{"compound": "Ge2Si5Sn", "space_group": "Pmm2, No. 25", "system": "-3.6% (100) biaxial strain, out-of-plane dimension fixed", "method": "OFR2", "calculated E_gap [eV]": 0.0}
{"compound": "Ca2Sn3Al intermetallic", "space_group": "P1, No. 1", "method": "DFT (PBEsol)", "calculated E_gap [eV]": 0.0}
{"compound": "Sm2ZnAl intermetallic", "space_group": "P4/mmm, No. 123", "system": "cell parameters taken from Sm2ZnIn", "method": "hybrid DFT (HSE06)", "calculated E_gap [eV]": 0.0}
{"compound": "GeO4Si", "space_group": "P1, No. 1", "system": "-0.5% biaxial strain parallel to (100)", "method": "DFT-LDA", "calculated E_gap [eV]": 4.3}